First-principles data

Formula  Symmetry  System  Theory  Result
CoCu  P-6m2, no. 187  -  r2SCAN+rVV10  density of states within about 0.2 eV of the Fermi level 0.520 states/eV per atom; mean Fermi velocity 5.357 10⁵ m/s; spin polarisation near the Fermi level -45.29 %; largest spin moment on one atom 1.879 μB
cubic perovskite barium ruthenate  -  -  PW91  density of states within about 0.2 eV of the Fermi level 0.469 states/eV per atom; spin polarisation near the Fermi level -4.42 %; largest spin moment on one atom 1.246 μB
Ti2Co3Al3  P-4m2, no. 115  biaxially strained by +1.5% in the (001) plane, cell otherwise fixed  DFT (PBE)  density of states within about 0.2 eV of the Fermi level 1.024 states/eV per atom; energy relative to the unstrained cell 5.558 meV/atom; mean in-plane stress, positive in tension 4.580 GPa
ordered PtPdGe0.5Si1.5  Pm, no. 6  -  DFT-LDA  density of states within about 0.2 eV of the Fermi level 0.274 states/eV per atom
MoIr  R-3m, no. 166  -  RPBE  density of states within about 0.2 eV of the Fermi level 0.844 states/eV per atom; mean Fermi velocity 6.089 10⁵ m/s; energy relative to the P-3m1 structure -214.6 meV/atom
LiFe2CuO6  R32, no. 155  fixed LiOs2CuO6 cell  AM05  density of states within about 0.2 eV of the Fermi level 0.517 states/eV per atom; spin polarisation near the Fermi level 13.24 %; largest spin moment on one atom 2.337 μB
CsCl-type LaZn  Pm-3m, no. 221  -  DFT-LDA  density of states within about 0.2 eV of the Fermi level 1.075 states/eV per atom; mean Fermi velocity 4.045 10⁵ m/s
SnGe6C  P3m1  +3% uniaxial strain along [0001]  rev-vdW-DF2  density of states within about 0.2 eV of the Fermi level 0.070 states/eV per atom